DFT results

[r²SCAN] Y2Pt3Cu (P63/mmc): DOS at E_F = 0.39 per eV per atom
[r²SCAN] Ti8NiSn2 (Cm): DOS at E_F = 0.48 per eV per atom